First-principles data

an isolated pair of neutral Ba and Au atoms, lowest electronic state found, relative to the separate atoms by scalar-relativistic CCSD(T) (remark: not checked against measurements) -> interaction energy (1.6 Å apart) 25.51 eV, interaction energy (1.8 Å apart) 10.21 eV, interaction energy (2 Å apart) 3.196 eV, interaction energy (2.2 Å apart) -0.086 eV, interaction energy (2.4 Å apart) -1.656 eV
Ni3Sn (Pmmn), r2SCAN structure, axes a < c < b by DFT (PBEsol) -> ballistic conductance per area (across the (001) plane) 0.755 ×10¹⁵ S/m², ballistic conductance per area (across the (100) plane) 0.777 ×10¹⁵ S/m², ballistic conductance per area (across the (010) plane) 0.675 ×10¹⁵ S/m², ballistic conductance per area (across the (110) plane) 0.765 ×10¹⁵ S/m², ballistic conductance per area (across the (101) plane) 0.815 ×10¹⁵ S/m², ballistic conductance per area (across the (011) plane) 0.701 ×10¹⁵ S/m²
amorphous multicomponent oxide with In, Ga and Zn cations in a mole ratio of 4:2:3, O atom (bonded to 1 In and 2 Ga; 3.34 Å from the defect) at an O vacancy (charge +2; the missing O was bonded to 2 In, 1 Ga and 1 Zn; nearest metals Zn at 2.0 Å, In at 2.2 Å, Ga at 2.3 Å, In at 2.6 Å and Zn at 3.1 Å) by DFT (r2SCAN) (remark: not checked against measurements; a learned potential made the glass; without the cell's charged background, about 0.2 eV higher per unit of positive charge; with the core hole its sign may differ) -> initial-state O 1s binding-energy shift (relative to its element's mean in the defect-free film) 0.39 eV, initial-state O 1s binding-energy shift (relative to the same atom without the defect) 0.10 eV
diamond-structure Ge (Fd-3m) in which P replaces 0.781% of the atoms (N_P = 3.4×10²⁰ cm⁻³), neutral dopants in a periodic supercell, undoped r2SCAN lattice parameters, without SOC, CBM taken at L by HSE06 on r2SCAN geometries (remark: this method missed its lab check; the mass is rough, as the band is strongly mixed; the sampled k-points may miss some valleys) -> optical effective mass of the electrons 0.152 m_e, unscreened plasma energy 1.76 eV
clean (100) surface of TiN, reaction Ru(dmbd)(CO)3 → Ru(dmbd)(CO)2* + CO* (Ru(dmbd)(CO)3 = tricarbonyl(2,3-dimethylbutadiene)ruthenium), lateral cell area: 1.16 nm² by optB88-vdW//r2SCAN+rVV10 (remark: not checked against measurements) -> reaction energy (from the separated reactants to the adsorbed products, with the surface annealed) -1.31 eV
elementary step Al(N(CH3)2)F* → F* + Al(N(CH3)2)* on the Al/Co termination of CoAl(110) by harmonic transition-state theory on r2SCAN+rVV10//rev-vdW-DF2 (remark: the same calculation in rev-vdW-DF2 missed its lab check on barriers; the slab's lower magnetic state isn't used) -> log10 of the forward rate constant in s⁻¹ (200 °C) 4.3, log10 of the forward rate constant in s⁻¹ (300 °C) 6.0, log10 of the forward rate constant in s⁻¹ (400 °C) 7.1, log10 of the backward rate constant in s⁻¹ (300 °C, per site at unit coverages) 11.2
the gas-phase reaction V(OEt)4 → V(OH)(OEt)3 + C2H4 by r2SCAN-D4//PBE0-D3(BJ) (remark: not checked against measurements) -> reaction enthalpy at 298 K 73.5 kJ/mol
reaction InH2(AsH3)(g) + e⁻ → InH2⁻(g) + AsH3⁺(g) + e⁻ by B2GP-PLYP-D3(BJ)//ωB97X-D3(BJ) (remark: not checked against measurements) -> thermochemical threshold energy at 0 K 8.64 eV
gaseous Ir(CH3C(O)CHC(CH2)O)(CO)2 by ωB97X-D3(BJ) -> dipole moment 4.62 D
the reaction cyclo[CCH(O)CHCHCHCH]* + O* → cyclo[CCCH(O)CHCHCH]* + OH* on Ru(10-11) by optB88-vdW//rev-vdW-DF2 (remark: not checked against measurements) -> reaction energy (each species adsorbed separately) 0.57 eV
gas-phase dissociation SiMe3(OCH2CF3) → SiMe2(OCH2CF3) + CH3 by ωB97M-V//ωB97X-D3(BJ) (remark: not checked against measurements) -> bond dissociation energy at 0 K 4.08 eV
Zn/Hf co-substituted wurtzite AlN with cation-site fractions of 16.7% Zn and 16.7% Hf, (0001) film, equibiaxial strain +1%, one SQS realization (Al32Zn8Hf8N48), single polarization domain by DFT (PBEsol) (remark: not checked against measurements) -> elastic constant C11 292 GPa, elastic constant C12 132 GPa, elastic constant C13 120 GPa, elastic constant C33 220 GPa, elastic constant C44 92 GPa